Computed values

| compound | space group | experimental value | functional | E_f [eV per atom] |
|---|---|---|---|---|
| orthorhombic trichromium dicarbide | - | formation enthalpy = -21.008 kcal/mol (298 K) | DFT (r2SCAN) | 0.01 |
| BaGa2Al4 | Cmmm | - | DFT (r2SCAN) | -0.26 |
| Bi3Ca2Ba2 | #12 | - | r²SCAN+rVV10 | -1.09 |
| CrY3Na4S8 | #166 | - | DFT (r2SCAN) | -1.88 |
| Pt2Co | #63 | - | DFT (r2SCAN) | -0.04 |
| SnPtY2 | #11 | - | DFT (r2SCAN) | -1.12 |
| indium monobismuthide | #186 | - | r²SCAN+rVV10 | -0.03 |
| Co2Ta2Ti3 | #12 | - | DFT (r2SCAN) | -0.14 |
| Au3Pd4Nb2 | #12 | - | DFT (r2SCAN) | -0.33 |
| CdTl2GeBr6 | #146 | - | r²SCAN+rVV10 | -0.84 |
| RuTl2Cl6 | #139 | - | r²SCAN+rVV10 | -1.07 |
| Al2Zn9Ca3 | #71 | - | DFT (r2SCAN) | -0.28 |
| Al2Fe2YB | #123 | - | DFT (r2SCAN) | -0.35 |
| Zn3Mo4Sc2C3 | #15 | - | DFT (r2SCAN) | -0.36 |
| Ra3TiO5 | I4/mcm | - | DFT (r2SCAN) | -3.05 |
| FeZr3Ge2 | #62 | - | DFT (r2SCAN) | -0.64 |